Simulation summary

| crystal | space group | system | theory | remark | result |
|---|---|---|---|---|---|
| MgIrRhAl | F-43m | +3% equibiaxial strain in (001), other strain components zero | SOGGA | - | density of states within about 0.2 eV of the Fermi energy 0.292 states/eV per atom; ⟨v_F⟩ 8.607 10⁵ m/s; strain energy 31.48 meV per atom; half-trace of the in-plane stress tensor (compression negative) 11.60 GPa |
| UGe3 | Pm-3m | - | PBEsol+SOC | - | density of states within about 0.2 eV of the Fermi energy 1.193 states/eV per atom |
| FeIr8 | I4/mmm | +3% equibiaxial strain in (001), other strain components zero | hybrid DFT (HSE06) | - | density of states within about 0.2 eV of the Fermi energy 0.708 states/eV per atom; spin polarization near the Fermi level 18.97 %; maximum site-projected spin moment 3.702 μ_B |
| Ru4CuAl5 | P4/mmm | uniaxial [100] strain of +3%, laterally clamped | DFT (r2SCAN) | - | density of states within about 0.2 eV of the Fermi energy 0.568 states/eV per atom; strain energy 10.29 meV per atom; uniaxial stress σ (positive in tension) 8.282 GPa |
| Ti2MoSe2Te4 | P3m1 | - | r2SCAN+rVV10 | - | density of states within about 0.2 eV of the Fermi energy 0.454 states/eV per atom |
| PtS | Fm-3m | - | M06-SX | - | density of states within about 0.2 eV of the Fermi energy 0.346 states/eV per atom; ⟨v_F⟩ 14.65 10⁵ m/s |
| FeCo8 | I4/mmm | - | DFT (LDA) | - | density of states within about 0.2 eV of the Fermi energy 1.213 states/eV per atom; spin polarization near the Fermi level -51.23 %; maximum site-projected spin moment 2.414 μ_B |
| PdPt2Al | P4/mmm | - | PBEsol+SOC | - | density of states within about 0.2 eV of the Fermi energy 0.717 states/eV per atom |
| Sc5SbTe4 | Immm | - | DFT-PBEsol | - | density of states within about 0.2 eV of the Fermi energy 0.641 states/eV per atom |
| Mo2Ru3IrCo2 | Pmm2 | - | DFT (r2SCAN) | - | density of states within about 0.2 eV of the Fermi energy 0.722 states/eV per atom |
| Sr2FeZnO6 | Fm-3m | at 3 GPa | DFT-PBEsol | - | density of states within about 0.2 eV of the Fermi energy 0.464 states/eV per atom; spin polarization near the Fermi level -72.10 %; maximum site-projected spin moment 2.301 μ_B |
| HfCoIn5 | P4/mmm | - | hybrid DFT (HSE06) | - | density of states within about 0.2 eV of the Fermi energy 0.380 states/eV per atom; arithmetic mean of the Voigt and Reuss shear moduli 34.90 GPa; aggregate Young's modulus Y (VRH) 92.78 GPa; single-crystal elastic constant C11 148.2 GPa; single-crystal elastic constant C12 45.06 GPa; single-crystal elastic constant C13 72.14 GPa |
| HfAg5 | P4/mmm | - | DFT (LDA) | - | density of states within about 0.2 eV of the Fermi energy 0.469 states/eV per atom |
| W2MoCo3 | Pmm2 | - | DFT-PBEsol | - | density of states within about 0.2 eV of the Fermi energy 1.129 states/eV per atom |
| Nb2Co3Al | P4/mmm | - | TM | - | density of states within about 0.2 eV of the Fermi energy 0.853 states/eV per atom |
| Pb2Cr3As2O2 | I-4m2 | -2% equibiaxial strain in (001) | hybrid DFT (HSE06) | doubtful | density of states within about 0.2 eV of the Fermi energy 0.259 states/eV per atom; spin polarization near the Fermi level 40.51 %; maximum site-projected spin moment 3.647 μ_B; strain energy 5.002 meV per atom; half-trace of the in-plane stress tensor (compression negative) -2.503 GPa |
| MgIn2 | I4/mmm | uniaxially strained by +1.5% along [110] | DFT (LDA) | - | density of states within about 0.2 eV of the Fermi energy 0.426 states/eV per atom; ⟨v_F⟩ 11.24 10⁵ m/s; strain energy -0.315 meV per atom; uniaxial stress σ (positive in tension) 0.125 GPa |
| RuCo3Ni3 | R3m | +2.25% equibiaxial strain in (0001) | DFT-PBEsol | - | density of states within about 0.2 eV of the Fermi energy 1.412 states/eV per atom; spin polarization near the Fermi level -53.88 %; maximum site-projected spin moment 1.743 μ_B; strain energy 17.39 meV per atom; half-trace of the in-plane stress tensor (compression negative) 10.58 GPa |
| 1T-VS2 | - | -1% equibiaxial strain in (10-10) | DFT (LDA) | - | density of states within about 0.2 eV of the Fermi energy 0.716 states/eV per atom; ⟨v_F⟩ 3.225 10⁵ m/s |
| Cr2Co3Ir3 | Fmmm | uniaxial [100] strain of +2.25%, laterally clamped | DFT (r2SCAN) | doubtful | density of states within about 0.2 eV of the Fermi energy 0.755 states/eV per atom; spin polarization near the Fermi level -46.58 %; maximum site-projected spin moment 2.803 μ_B |
| Mn7Ru | I4/mmm | - | DFT (r2SCAN) | not the ground state; doubtful | density of states within about 0.2 eV of the Fermi energy 1.378 states/eV per atom |
| ZrTiV3Ni | R3m | - | DFT-PBEsol | - | density of states within about 0.2 eV of the Fermi energy 1.007 states/eV per atom |
| Ca2N2Br | C2/c | +1% equibiaxial strain in (010), other strain components zero | v2-sregTM | doubtful: the average over energy may be far from the value at the Fermi level itself, and can even change the other way | density of states within about 0.2 eV of the Fermi energy 0.401 states/eV per atom |
| YCo2NiGa4 | R-3m | - | DFT (LDA) | - | density of states within about 0.2 eV of the Fermi energy 0.576 states/eV per atom |
| Pb2In2S3Po2 | P-3m1 | - | DFT (LDA) | - | density of states within about 0.2 eV of the Fermi energy 0.129 states/eV per atom |
| Sr2CoZnO2Te2 | P3m1 | - | DFT (LDA) | - | density of states within about 0.2 eV of the Fermi energy 0.377 states/eV per atom; spin polarization near the Fermi level -62.91 %; maximum site-projected spin moment 1.982 μ_B |
| Lu4PdPtAl2 | Pmm2 | - | DFT-PBEsol | - | density of states within about 0.2 eV of the Fermi energy 0.838 states/eV per atom |
| ScRhSnAl4 | P4/mmm | -1% equibiaxial strain in (100) | HISS | - | density of states within about 0.2 eV of the Fermi energy 0.233 states/eV per atom; strain energy 2.643 meV per atom; half-trace of the in-plane stress tensor (compression negative) -2.482 GPa |
| Cu2GeS3 | Imm2 | - | DFT (r2SCAN) | - | density of states within about 0.2 eV of the Fermi energy 0.060 states/eV per atom |
| Ag3In | I4/mmm | -1.6% uniaxial strain along [001] | DFT (r2SCAN) | - | density of states within about 0.2 eV of the Fermi energy 0.268 states/eV per atom; ⟨v_F⟩ 13.86 10⁵ m/s; strain energy 0.580 meV per atom; uniaxial stress σ (positive in tension) -0.519 GPa |
| body-centered cubic Ag | - | uniaxially strained by +3.6% along [001] | r2SCAN+D3(BJ) | - | density of states within about 0.2 eV of the Fermi energy 0.264 states/eV per atom; ⟨v_F⟩ 14.53 10⁵ m/s; uniaxial stress σ (positive in tension) -1.275 GPa |
| MgTl2P2 | P63/mmc | - | PBEsol+D3(BJ) | - | density of states within about 0.2 eV of the Fermi energy 0.183 states/eV per atom |